First-principles data

- monoclinic hafnium oxide, Ta-H pair (Ta(Hf)–H(i)), M_tot = 1 μ_B at q = -1, M_tot = 2 μ_B at q = -2, metastable state at q = -1: HSE (remark: the pair isn't bound at some charges; such barriers missed their lab check, and real ones can be far lower) ΔEb for electron capture, q = -1 (classical, from potential energy curves along the configuration coordinate) 0.05 eV, electron capture barrier from Marcus theory (initial charge state -1) 0.05 eV
- cubic carbon in Fd-3m, cubic, S-H pair (S(C)–H(i)), net spin moment: 1 μB for charge 0, 0 μB for charge -1: DD-r2SCAN (remark: such barriers missed their lab check, and real ones can be far lower) ΔEb for electron capture, q = 0 (classical, from potential energy curves along the configuration coordinate) 0.01 eV, electron capture barrier from Marcus theory (initial charge state 0) 0.01 eV
- c-boron nitride, native N interstitial, net spin moment: 1 μB for charge 0, 0 μB for charge -1: HISS (remark: such barriers missed their lab check, and real ones can be far lower) ΔEb for electron capture, q = 0 (classical, from potential energy curves along the configuration coordinate) 1.53 eV, electron capture barrier from Marcus theory (initial charge state 0) 1.72 eV
- ordered Hf0.5Zr0.5O2 in Pc, monoclinic, Sb on the Hf site, net spin moment: 0 μB for charge +1, 1 μB for charge 0: HSE (remark: one charge is never the lowest (negative U); from an extrapolated curve; such barriers missed their lab check, and real ones can be far lower) ΔEb for electron capture, q = +1 (classical, from potential energy curves along the configuration coordinate) 0.06 eV
- wurtzite gallium nitride in P63mc, hexagonal, B-Li pair (B(Ga)–Li(Ga)), net spin moment: 1 μB for charge -1, 0 μB for charge -2: HSE (remark: such barriers missed their lab check, and real ones can be far lower) ΔEb for electron capture, q = -1 (classical, from potential energy curves along the configuration coordinate) 0.28 eV, electron capture barrier from Marcus theory (initial charge state -1) 0.34 eV, nonradiative hole capture barrier in the Marcus approximation, charge state -2 before capture 0.12 eV
- antiferrodistortive strontium titanate, Co on the Ti site, net spin moment: 2 μB for charge +1, 1 μB for charge 0: DD-r2SCAN (remark: the same atoms are lower as another defect; the spin is unsure; depends on the cell's size; may include a distortion of the host itself; such barriers missed their lab check, and real ones can be far lower) ΔEb for electron capture, q = +1 (classical, from potential energy curves along the configuration coordinate) 1.68 eV, electron capture barrier from Marcus theory (initial charge state +1) 1.55 eV, Eb,p (classical, CC diagram, q = 0 before capture) 0.02 eV, nonradiative hole capture barrier in the Marcus approximation, charge state 0 before capture 0.02 eV
- zinc-blende Si0.5Ge0.5, vacancy-O pair (V(Ge)–O(i)), atomically ordered alloy, net magnetization 1 μB/cell (q = -1), 0 μB/cell (q = -2): HISS (remark: the same atoms are lower as another defect; such barriers missed their lab check, and real ones can be far lower) ΔEb for electron capture, q = -1 (classical, from potential energy curves along the configuration coordinate) 0.03 eV, electron capture barrier from Marcus theory (initial charge state -1) 0.02 eV, nonradiative hole capture barrier in the Marcus approximation, charge state -2 before capture 1.17 eV
- monoclinic IGZO in P2/m, monoclinic, Hf-W pair (Hf(In)–W(In)), ordered cations, on the In site with 6 O neighbours (mean 2.19 Å) and the In site with 6 O neighbours (mean 2.19 Å), spin 1 μB at q = +3 and 2 μB at q = +2, metastable configuration at q = +2: HSE (remark: the pair isn't bound at some charges; such barriers missed their lab check, and real ones can be far lower) ΔEb for electron capture, q = +3 (classical, from potential energy curves along the configuration coordinate) 0.08 eV, Eb,p (classical, CC diagram, q = +2 before capture) 1.10 eV